Computed values

Hf3Ir2Ru4Zr3 (P4/mmm, no. 123) by r2SCAN+rVV10 => average volume per atom 17 Å^3/atom
CrCs2F6Na (Fm-3m, no. 225) by HSE06 => Poisson's ratio (Voigt–Reuss–Hill average) 0.299, polycrystalline P-wave velocity 3.678 km s⁻¹, polycrystalline shear wave velocity 1.970 km s⁻¹, Θ_D (elastic) 255.7 K
Ge3SSe4Sn2 (R3m, no. 160), -1.2% (10-10) biaxial strain by PBEsol => E_strained − E_unstrained 1.409 meV/atom, avg. in-plane stress (+ = tension) -0.681 GPa
Ba2Mg4PdPt (Pm, no. 6) by r2SCAN => average volume per atom 27 Å^3/atom
Cu2Nb (Immm, no. 71) by PBEsol => average volume per atom 14 Å^3/atom
C16H11BrO (P21/c, no. 14), under an applied pressure of 3 GPa by rev-vdW-DF2 (remark: doubtful) => electron band mass 5.40 m0
Al4Cu2MoNb (C222, no. 21) by PBEsol (remark: doubtful: it relaxed to a cell whose proportions differ from the given one's by over 8%) => average volume per atom 14 Å^3/atom
Ti3Cu2In3 (P-62m), +1.6% biaxial strain in the (0001) plane by HSE06 => theoretical band-gap energy 0.0 eV
BiO2SbSe (Cmmm, no. 65), -2.25% (001) biaxial strain by MACE-MPA-0 (machine-learned potential) => E_strained − E_unstrained 9.524 meV/atom, avg. in-plane stress (+ = tension) -3.855 GPa
CoAsS (P213) by PET-OMat-S (machine-learned potential) => energy relative to the Pca21 phase 6.47 meV/atom
C2H12Ga2N2 (P21/c) by vdW-DF-cx => electron band mass 1.06 m0
C6H2F4O2 (P21/c), +2% biaxial strain in the (010) plane by HSE06+D3(BJ) (remark: doubtful) => orientationally averaged effective hole mass (harmonic average) 3.139 m0